DFT results

We ran DFT (r2SCAN) on monoclinic PbCd3Zn2Se6 (space group Cm, #8) and found that its lattice parameter along the a axis is 15.40 Å, its unit-cell parameter b is 4.229 Å, its cell parameter along the c axis is 10.70 Å, its crystal density is 5.858 g/cc, its mean distance to the closest neighbouring atom is 2.558 Å and its lattice angle β of the conventional cell is 110.9 deg.

We ran r2SCAN+SOC on rhombohedral La2Ge2Te (space group R-3m, #166) and found that its D(E) averaged from about 0.2 eV below to about 0.2 eV above EF is 0.378 states/eV per atom.

We ran hybrid DFT (HSE06) on rhombohedral Gd6TeO12 (space group R-3, #148) and found that its CBM effective mass is 0.62 m_0.

When MoW2Co (space group Ama2) is calculated with MS1, the mean atomic volume is 14.5 Å³/atom.